{"formula": "polar orthorhombic (Pca21) Hf0.5Zr0.5O2 with Lu on 6.25% of the cation sites and compensating vacancies on 1.56% of the O sites", "case": "(001) film at +2% biaxial strain, one quasi-random Hf15Zr15Lu2O63 cell", "xc": "r²SCAN+rVV10", "mean q_B(Lu) [e]": 2.21, "mean q_B(Hf) [e]": 2.73, "mean q_B(Zr) [e]": 2.69, "mean q_B(O) [e]": -1.36}